DFT results

the reaction HCHO* → CH2* + O* on Mo(110) precovered with 2.3 (Cp) per nm², 1.75 nm² cell | harmonic transition-state theory on r2SCAN+rVV10//rev-vdW-DF2 (remark: the same calculation in rev-vdW-DF2 missed its lab check on clean surfaces' barriers; any barrier to entering the layer is left out) | log10 of the reaction probability per collision from the gas (300 °C, if the layer doesn't block it) 0.0
elementary step CH$_3$CH$_2$I* → C$_2$H$_5$* + I* on PF$_3$-covered Ir(111) with 2.9 preadsorbed PF$_3$ per nm², 1.03 nm² cell | harmonic transition-state theory on r2SCAN+rVV10//rev-vdW-DF2 (remark: the same calculation in rev-vdW-DF2 missed its lab check on clean surfaces' barriers; any barrier to entering the layer is left out) | log10 of the reaction probability per collision from the gas (300 °C, if the layer doesn't block it) 0.0
elementary step CH$_3$OH* → CH$_3$O* + H* on CH$_2$CHCH$_2$-covered Ru(0001) with 2.9 preadsorbed CH$_2$CHCH$_2$ per nm², 1.02 nm² cell | harmonic transition-state theory on optB88-vdW//rev-vdW-DF2 (remark: the same calculation in rev-vdW-DF2 missed its lab check on clean surfaces' barriers; any barrier to entering the layer is left out) | log10 of the reaction probability per collision from the gas (300 °C, if the layer doesn't block it) -2.3
reaction Ti(N(CH3)2)2Cl2* → Ti(CH3NCH2)(N(CH3)2)Cl2* + H* on Al-terminated γ-TiAl(110) precovered with 7.3 Cl per nm², 1.37 nm² cell | harmonic transition-state theory on rev-vdW-DF2 (remark: this method missed its lab check on clean surfaces' barriers; the layer has a lower arrangement that the search missed; the barrier may be too high, as the path starts above the reactants' lowest state; the surface itself rearranges; counts from the reactant's rearranged layer; the top may be too high, as its layer is in a higher form than the reactant's; the search may have missed a lower arrangement of the layer; may include a further rebuilding of the surface; the layer is metastable; the barrier may be too low, as DFT didn't follow the whole path; any barrier to entering the layer is left out; may be too fast, as any rise to the separated fragments isn't counted) | log10 of the reaction probability per collision from the gas (300 °C, if the layer doesn't block it) -8.3